Simulation summary

Task: estimate the r²SCAN result for Ga₁₀MnLa₂ (space group I4/mmm).
Answer: nearest-neighbour spacing d(Ga–Ga) 2.45 angstrom, NN Mn–Ga separation 2.58 angstrom and NN La–Ga separation 3.24 angstrom